Formula	Case	Functional	Shortest Hf–Co distance between the molecule and the surface (Hf in the molecule, Co in the surface) [Å]	Shortest I–Co distance between the molecule and the surface (I in the molecule, Co in the surface) [Å]	Maximum fractional increase in the molecule's Hf-I bond length upon adsorption [%]	net Bader charge of the adsorbed molecule [e]
clean (0001) facet of Co	HfI4 adsorbed, 0.84 nm² cell	r²SCAN+rVV10	2.30	2.67	14	-0.22